First-principles data

Within GGA-PBE, triclinic ordered BaSe1.5S0.5 (P1) is found to have a volume per atom of 33.0 Å3/atom.
Within PET-OMat-S (machine-learned potential), rhombohedral Ti4CrFe2Ni (R3m) is found to have a volume per atom of 13.2 Å3/atom.
A neutral Al monovacancy (next to 4 As) in trigonal ordered AlP0.25As0.5Sb0.25 (P3m1) (periodic cell with 32 atoms) was studied in HSE06+D3(BJ) (remark: doubtful: the moment doesn't fit the electron count, so bands are partly filled on this k-mesh), where its computed widest DOS gap near the Fermi level EF equals 0.701 eV, its computed occupied-unoccupied gap equals 0.000 eV, its total magnetic moment per cell equals 2 Bohr magnetons and its largest on-site spin moment equals 0.319 Bohr magnetons.
The (11-20) surface of Ni2AsBi (P-6m2) (7.6 Å film) was studied in r²SCAN, where its work function Φ equals 4.63 eV.
the orthorhombic Na2LiN3O6(010) surface (Imm2) (15.4 Å slab) was studied in revPBE (remark: doubtful: it includes the strain energy of another functional's geometry), where its surface energy equals 0.15 J/m^2.
the orthorhombic ordered Ge0.5Si0.5O2(010) surface (P21212) (9.4 Å slab) was studied in r²SCAN, where its conduction band minimum below the vacuum level equals 4.14 eV.
Within MACE-MPA-0 (machine-learned potential), tetragonal Li4SrN2 (I41/amd) (remark: without LO-TO splitting) is found to have a top zone-centre optical mode of 695 cm^-1.
orthorhombic HfSnO4 (Cmmm) was studied in r²SCAN, where its volume per atom equals 12.4 Å3/atom.
Within PET-MAD-S 1.6 (machine-learned potential), the (10-10) surface of YRe2 (P63/mmc) (4.7 Å film) is found to have a surface energy of 2.22 J/m^2.
Within PBEsol+D3(BJ), the α-magnesium hydride(001) surface (P42/mnm) (9.0 Å slab) is found to have a conduction band minimum below the vacuum level of 2.12 eV.
Pb incorporated on the Al sublattice (site 2 of 5) in rhombohedral ordered AlP0.4As0.6 (R3m) (1/20 substitution) was studied in r²SCAN (remark: doubtful: the moment doesn't fit the electron count, so bands are partly filled on this k-mesh), where its total magnetic moment per cell equals 0.726 Bohr magnetons and its largest on-site spin moment equals 0.075 Bohr magnetons.
the rhombohedral Mo3CP2(10-10) surface (R32) (4.7 Å slab) was studied in GGA-PBEsol, where its D(E) averaged from about 0.2 eV below to about 0.2 eV above EF equals 0.665 states/eV per atom.